Crystal	Space group	System	Theory	Remark	Total magnetic moment per atom [μ_B/atom]
Mn2Fe3Pt2Ni3	P4mm	(110) surface, 7.3 Å film	HSEsol	not the ground state	2.15